DFT results

According to PET-OMAD-S (machine-learned potential), chalcopyrite BeSiAs2 (I-42d) has an elastic modulus C44 of 66.44 GPa, a Hill-averaged Poisson ratio of 0.224, a longitudinal wave speed c_L in a polycrystal of 5.930 km s⁻¹, a polycrystalline shear wave velocity of 3.538 km s⁻¹ and an elastic Debye temperature θ_D of 438.4 K.
According to PET-OMat-S (machine-learned potential), B5N2P2As (R3m) has an elastic modulus C44 of 148.8 GPa, a Hill-averaged Poisson ratio of 0.203, an empirically estimated Vickers hardness of 20.28 GPa, a longitudinal wave speed c_L in a polycrystal of 9.891 km s⁻¹, a polycrystalline shear wave velocity of 6.037 km s⁻¹ and an elastic Debye temperature θ_D of 925.5 K.
At the PET-OMat-S+D3(BJ) (machine-learned potential) level, AsBa₂Li₂P (P6̄m2) shows an elastic modulus C44 of 33.88 GPa, a Hill-averaged Poisson ratio of 0.206, a longitudinal wave speed c_L in a polycrystal of 4.342 km s⁻¹, a polycrystalline shear wave velocity of 2.642 km s⁻¹ and an elastic Debye temperature θ_D of 295.0 K.
At the DFT (PBEsol) level, YScCuNi (F-43m) shows an elastic modulus C44 of 26.82 GPa, a free-carrier plasma energy averaged over all directions of 5.279 eV, a ρ × λ (directional average) of 8.708 10⁻¹⁶ Ω m², a Hill-averaged Poisson ratio of 0.356, a longitudinal wave speed c_L in a polycrystal of 4.744 km s⁻¹ and a polycrystalline shear wave velocity of 2.240 km s⁻¹.